DFT results

1. fluorinated anatase TiO2(101) at 10.3 F/nm², reaction Ti(NMe2)4* → Ti vacancy + Ti(NMe2)4(g) at a top Ti atom (originally bonded to 4 O and 2 F), 1.16 nm² cell: HSE06-D3(BJ)//r²SCAN+rVV10 (remark: not checked against measurements; a state may be metastable) energy change on desorption of the etch product 2.43 eV
2. pristine (010) facet of β-phase Ga2O3, surface O atom (bonded to 2 Ga, and to Si of the adsorbate; level with the adsorbate-free surface's top heavy atom) beside reacted Si2H6 (split into H5Si2 (on O) and H (on Ga)), coverage 0.73 per nm²: HSE06 ΔSCF on r²SCAN+rVV10 geometries (remark: its lab check passed, but had no case like this; the surface is metastable, as it has a lower form; other products may be lower) O 1s binding energy (referenced to the vacuum level of the adsorbate-free surface, calibrated to one measured line) 537.38 eV, O 1s binding energy shift relative to the substrate peak 1.09 eV
3. rutile GeO2 (P42/mnm) doped with W on 6.25% of the Ge sites (2.2×10²¹ cm⁻³), periodic array of neutral dopants, at the undoped r2SCAN lattice, site symmetry mmm, no spin-orbit coupling: DFT (r2SCAN) (remark: the same calculation in HSE06 missed its lab check; another form is close in energy, and other methods may prefer it; dopant states pin the Fermi level, so the carrier count is an estimate) electron optical mass parallel to c for the rigid-band host at equal carrier concentration 0.247 m0, optical mass tensor component normal to c for undoped host bands rigidly filled to the same electron density 0.311 m0
4. one Zr atom on free-standing monolayer 1H-MoS2 with a 21.8° tilt boundary of pentagons and heptagons, with Mo-Mo bonds: RPBE on r²SCAN+rVV10 geometries (remark: the same calculation in r2SCAN+rVV10 missed its lab check) binding energy at the most stable site, relative to the free atom (positive = bound) 5.92 eV, ΔETS for atom permeation, referenced to the gas-phase atom -3.73 eV, energy of the lowest-energy site referenced to the adatom on the pristine sheet -3.40 eV, energy change from an adatom on the pristine sheet to the transition state for crossing the sheet -1.20 eV
5. β-Si3N4(0001) surface without terminating groups, etch step *NH2 + *NH → *N + NH3(g) (NH3 forming from NH2 and a neighbouring NH; once the site has reacted with 3 HBr), 1.50 nm² cell: rev-vdW-DF2//r²SCAN+rVV10 (remark: not checked against measurements; the initial surface may have a lower form; the surface is metastable, as it has a lower form) reaction energy ΔE with the products at infinite separation 1.57 eV, ΔE to the adsorbed products, before desorption -0.26 eV
6. reaction Cu(P(CH3)3)(acac)* → Cu(CH3C(O)CHC(CH2)O)(P(CH3)3)* + H* on Al/Cu-terminated η2-CuAl(001) (axes b < c < a), acac: acetylacetonate: harmonic transition-state theory on RPBE//rev-vdW-DF2 log10(k1/s⁻¹), forward step, T = 200 °C 5.0, log10(k1/s⁻¹), forward step, T = 300 °C 6.2, log10(k1/s⁻¹), forward step, T = 400 °C 7.0, log10 of the reaction probability per incident gas molecule at 300 °C -1.3
7. the reaction SiH2OH* → SiH2* + OH* on Si-terminated Mo5Si3(110): harmonic transition-state theory on optB88-vdW//rev-vdW-DF2 (remark: the same calculation in rev-vdW-DF2 missed its lab check on barriers) log10(k1/s⁻¹), forward step, T = 200 °C 4.0, log10(k1/s⁻¹), forward step, T = 300 °C 5.5, log10(k1/s⁻¹), forward step, T = 400 °C 6.6, log10 of the reverse rate coefficient in s⁻¹ per surface site at 300 °C, for unit coverages of the reacting species 8.4
8. T-phase (P4mm) PbZr0.5Ti0.5O3 (001) layer between two grounded Pd (001) contacts, 17 cation planes thick, ending in PbO, ordered alloy, fcc Pd strained to fit the film, single domain, at the interface that the polarization points toward: r²SCAN+rVV10 (remark: not checked against measurements; an interface reacted) interlayer spacing between the last cation layer of the film and the first electrode layer 2.10 angstrom, first-layer buckling of the electrode 0.00 angstrom, Bader charge summed over the near half of the electrode, per interface area -1.56 e/nm², mean QTAIM charge of the outermost O atoms in the film -1.17 e, height of the film's outermost O atom relative to its last cation plane -0.46 angstrom